DFT results

TiTc2Si [Fm-3m], spin-orbit: if heavy
functional: anisotropic Eliashberg theory in r2SCAN
anisotropic Migdal–Eliashberg critical temperature T_c (r²SCAN, SOC-corrected where applicable): 5.6 K

LiC5 [#12], spin-orbit: if heavy
functional: anisotropic Eliashberg theory in r2SCAN
anisotropic Migdal–Eliashberg critical temperature T_c (r²SCAN, SOC-corrected where applicable): 2.1 K

Y3CN [#44], spin-orbit: if heavy
functional: anisotropic Eliashberg theory in r2SCAN
anisotropic Migdal–Eliashberg critical temperature T_c (r²SCAN, SOC-corrected where applicable): 0.0 K

Ti2MoZn [#225], spin-orbit: if heavy
functional: anisotropic Eliashberg theory in r2SCAN
anisotropic Migdal–Eliashberg critical temperature T_c (r²SCAN, SOC-corrected where applicable): 8.0 K

LiMgCoB6 [#51], spin-orbit: if heavy
functional: anisotropic Eliashberg theory in r2SCAN
anisotropic Migdal–Eliashberg critical temperature T_c (r²SCAN, SOC-corrected where applicable): 2.1 K

In3Se4 [#227], spin-orbit: if heavy
functional: anisotropic Eliashberg theory in r2SCAN
anisotropic Migdal–Eliashberg critical temperature T_c (r²SCAN, SOC-corrected where applicable): 5.0 K

Cs7Ag4 [#12], spin-orbit: if heavy
functional: anisotropic Eliashberg theory in r2SCAN
anisotropic Migdal–Eliashberg critical temperature T_c (r²SCAN, SOC-corrected where applicable): 0.0 K

V6CoAl [#200], spin-orbit: if heavy
functional: anisotropic Eliashberg theory in r2SCAN
anisotropic Migdal–Eliashberg critical temperature T_c (r²SCAN, SOC-corrected where applicable): 14.0 K